According to HSE06, Bi on Si's site next to interstitial N in diamond cubic Si (Fd-3m) (in its lowest form at each charge) has a min eig(Pij), elastic dipole tensor, q = +2, EF − E_VBM = 0 (positive for expansion) of 2.1 eV, an intermediate principal value of the force dipole tensor (elastic dipole, positive for dilation of the crystal) in the +2 charge state, EF at the valence band top of 15.5 eV and an elastic dipole tensor, max. principal value (q = +2, EF at VBM, > 0 for expansion) of 23.3 eV.

According to r2SCAN, the Si-Ti pair (SiHf–TiHf) in ferroelectric orthorhombic hafnium oxide (global-minimum configuration found for each charge state) (remark: the spin is unsure; not checked against measurements) has a min eig(Pij), elastic dipole tensor, q = -2, EF − E_VBM = 0 (positive for expansion) of 1.0 eV, an intermediate principal value of the force dipole tensor (elastic dipole, positive for dilation of the crystal) in the -2 charge state, EF at the valence band top of 5.3 eV and an elastic dipole tensor, max. principal value (q = -2, EF at VBM, > 0 for expansion) of 9.0 eV.

At the DD-r2SCAN level, the Ti-Zn pair (TiAl–ZnAl) in wurtzite aluminum nitride (P63mc, hexagonal) (global-minimum configuration found for each charge state) (remark: not checked against measurements) shows a lowest eigenvalue of the elastic dipole tensor in charge state 0 (positive for lattice expansion) of 6.4 eV, an intermediate eigenvalue of the elastic dipole tensor in charge state 0 (positive for lattice expansion) of 9.9 eV and a largest eigenvalue of the defect force-dipole tensor at charge 0 (positive when the defect expands the lattice) of 10.0 eV.

At the HSE06 level, Ca on Ga's site next to Ge on Ga's site in wurtzite GaN (P63mc) (in its lowest form at each charge) (remark: not checked against measurements) shows a lowest eigenvalue of the elastic dipole tensor in charge state 0 (positive for lattice expansion) of 10.4 eV, an intermediate eigenvalue of the elastic dipole tensor in charge state 0 (positive for lattice expansion) of 12.7 eV and a largest eigenvalue of the defect force-dipole tensor at charge 0 (positive when the defect expands the lattice) of 13.1 eV.

According to PBEsol, As at an interstitial site (As_{i}) in sinoite (disilicon dinitride oxide) (ground-state configuration along the migration path) (remark: a rival form or path lies close; not checked against measurements) has a min eig(Pij), elastic dipole tensor, q = +1, EF − E_VBM = 0 (positive for expansion) of -1.6 eV, an intermediate principal value of the force dipole tensor (elastic dipole, positive for dilation of the crystal) in the +1 charge state, EF at the valence band top of 3.9 eV and an elastic dipole tensor, max. principal value (q = +1, EF at VBM, > 0 for expansion) of 8.9 eV.

At the HSE06 level, the Ca-Hf pair (CaY–HfY) in cubic yttrium oxide (global-minimum configuration found for each charge state) (remark: not checked against measurements) shows a lowest eigenvalue of the elastic dipole tensor in charge state 0 (positive for lattice expansion) of -6.9 eV, an intermediate eigenvalue of the elastic dipole tensor in charge state 0 (positive for lattice expansion) of -5.3 eV and a largest eigenvalue of the defect force-dipole tensor at charge 0 (positive when the defect expands the lattice) of -3.6 eV.

According to r2SCAN, the Sr-H pair (Sr_{Zr}–H_{i}) in monoclinic zirconia (P21/c, monoclinic) (global-minimum configuration found for each charge state) (remark: not checked against measurements) has a min eig(Pij), elastic dipole tensor, q = -1, EF − E_VBM = 0 (positive for expansion) of 15.5 eV, an intermediate principal value of the force dipole tensor (elastic dipole, positive for dilation of the crystal) in the -1 charge state, EF at the valence band top of 20.4 eV and an elastic dipole tensor, max. principal value (q = -1, EF at VBM, > 0 for expansion) of 25.1 eV.

At the r2SCAN level, the Mg-vacancy pair (MgSi–VSi) in 4H-silicon carbide (global-minimum configuration found for each charge state) (remark: the spin is unsure; not checked against measurements) shows a min eig(Pij), elastic dipole tensor, q = +1, EF − E_VBM = 0 (positive for expansion) of 2.2 eV, an intermediate principal value of the force dipole tensor (elastic dipole, positive for dilation of the crystal) in the +1 charge state, EF at the valence band top of 15.4 eV and an elastic dipole tensor, max. principal value (q = +1, EF at VBM, > 0 for expansion) of 20.9 eV.

According to r2SCAN, the Ca-N pair (CaGa–NO) in beta-gallium oxide (global-minimum configuration found for each charge state) (remark: the supercell may bias an open shell's anisotropy; not checked against measurements) has a min eig(Pij), elastic dipole tensor, q = +3, EF − E_VBM = 0 (positive for expansion) of 15.4 eV, an intermediate principal value of the force dipole tensor (elastic dipole, positive for dilation of the crystal) in the +3 charge state, EF at the valence band top of 21.6 eV and an elastic dipole tensor, max. principal value (q = +3, EF at VBM, > 0 for expansion) of 30.2 eV.

At the DD-r2SCAN level, the Mg-vacancy pair (MgHf–VO) in ordered Hf0.5Zr0.5O2 (Pc, monoclinic) (ordered alloy, lowest-energy configuration for each charge state) (remark: not checked against measurements) shows a lowest eigenvalue of the elastic dipole tensor in charge state 0 (positive for lattice expansion) of -6.0 eV, an intermediate eigenvalue of the elastic dipole tensor in charge state 0 (positive for lattice expansion) of 2.1 eV and a largest eigenvalue of the defect force-dipole tensor at charge 0 (positive when the defect expands the lattice) of 5.0 eV.

According to r2SCAN, the Hf-N pair (HfLa–NO) in hexagonal lanthanum oxide (global-minimum configuration found for each charge state) (remark: not checked against measurements) has a lowest eigenvalue of the elastic dipole tensor in charge state 0 (positive for lattice expansion) of -4.8 eV, an intermediate eigenvalue of the elastic dipole tensor in charge state 0 (positive for lattice expansion) of -4.8 eV and a largest eigenvalue of the defect force-dipole tensor at charge 0 (positive when the defect expands the lattice) of -0.5 eV.

At the HSE06 level, the Hf-H pair (Hf_{Al}–H_{i}) in theta-alumina (global-minimum configuration found for each charge state) (remark: the pair may not be bound; not checked against measurements) shows a min eig(Pij), elastic dipole tensor, q = +2, EF − E_VBM = 0 (positive for expansion) of 14.1 eV, an intermediate principal value of the force dipole tensor (elastic dipole, positive for dilation of the crystal) in the +2 charge state, EF at the valence band top of 20.6 eV and an elastic dipole tensor, max. principal value (q = +2, EF at VBM, > 0 for expansion) of 21.5 eV.

At the DD-r2SCAN level, Mn on Al's site in rhombohedral LaAlO3 (R-3c) (in its lowest form at each charge) (remark: rough, as the host's stress is far from linear; the supercell may bias an open shell's anisotropy; not checked against measurements) shows a min eig(Pij), elastic dipole tensor, q = -1, EF − E_VBM = 0 (positive for expansion) of 16.0 eV, an intermediate principal value of the force dipole tensor (elastic dipole, positive for dilation of the crystal) in the -1 charge state, EF at the valence band top of 18.6 eV and an elastic dipole tensor, max. principal value (q = -1, EF at VBM, > 0 for expansion) of 18.6 eV.

According to DD-r2SCAN, the Si-C pair (Si_{C}–C_{i}) in diamond (carbon) (global-minimum configuration found for each charge state) has a min eig(Pij), elastic dipole tensor, q = +1, EF − E_VBM = 0 (positive for expansion) of 37.3 eV, an intermediate principal value of the force dipole tensor (elastic dipole, positive for dilation of the crystal) in the +1 charge state, EF at the valence band top of 47.4 eV and an elastic dipole tensor, max. principal value (q = +1, EF at VBM, > 0 for expansion) of 83.9 eV.

At the HSEsol level, the C-Cu pair (C_{O}–Cu_{i}) in α-quartz silica (P3221, trigonal) (global-minimum configuration found for each charge state) (remark: the spin is unsure; the supercell may bias an open shell's anisotropy; not checked against measurements) shows a min eig(Pij), elastic dipole tensor, q = +1, EF − E_VBM = 0 (positive for expansion) of 1.4 eV, an intermediate principal value of the force dipole tensor (elastic dipole, positive for dilation of the crystal) in the +1 charge state, EF at the valence band top of 1.6 eV and an elastic dipole tensor, max. principal value (q = +1, EF at VBM, > 0 for expansion) of 7.2 eV.

According to PBEsol, Ga at an interstitial site (Ga_{i}) in alpha-beryllium oxide (ground-state configuration along the migration path) (remark: not checked against measurements) has a min eig(Pij), elastic dipole tensor, q = +3, EF − E_VBM = 0 (positive for expansion) of 15.7 eV, an intermediate principal value of the force dipole tensor (elastic dipole, positive for dilation of the crystal) in the +3 charge state, EF at the valence band top of 17.7 eV and an elastic dipole tensor, max. principal value (q = +3, EF at VBM, > 0 for expansion) of 36.2 eV.